Simulation summary

Formula & Case & Theory & Remark & E_th (thermochemical, 0 K) [eV] \\
\hline
gas-phase dissociative electron attachment e⁻ + Cu(NH2)(acac) → Cu(NH2)⁻ + acac & acac: acetylacetonato & B2GP-PLYP-D3(BJ)//ωB97X-D3(BJ) & not checked against measurements & 1.99 \\
loss of H⁻ from H2CN on gas-phase electron attachment to leave neutral HCN & parent molecule: methaniminyl radical & r²SCAN-D4//ωB97X-D3(BJ) & not checked against measurements & 0.70 \\
gas-phase dissociative ionization e⁻ + InBr3(OMe2) → InBr2(OMe2) + Br⁺ + 2 e⁻ & - & PBE0-D3(BJ)//ωB97X-D3(BJ) & not checked against measurements & 15.12 \\
gas-phase dissociative electron attachment e⁻ + AlBr3(NHMe2) → AlBr2(NHMe2)⁻ + Br & - & CCSD(T)//ωB97X-D3(BJ) & not checked against measurements & 3.06 \\